Computed values

[PBEsol on HSE06 geometries] α-Al2O3, magnesium–calcium complex (Mg_Al–Ca_Al), charge -1, spin 1/2, about C1 symmetry, nucleus: Al with 6 O at 1.82 to 1.98 Å, 1.92 Å from the atom with the most spin: quadrupole coupling eQVzz/h of ²⁷Al = 3.88 MHz, net spin on the atom (in its Voronoi cell) = -0.005 electrons
[DD-PBE0 on HSE06 geometries] wurtzite AlN, titanium–magnesium complex (Ti_Al–Mg_Al), charge -1, spin 1/2, about Cs symmetry, nucleus: Al with 4 N at 1.87 to 1.91 Å, 3.18 Å from the atom with the most spin, mean of 2 alike: quadrupole coupling eQVzz/h of ²⁷Al = -2.78 MHz, net spin on the atom (in its Voronoi cell) = 0.006 electrons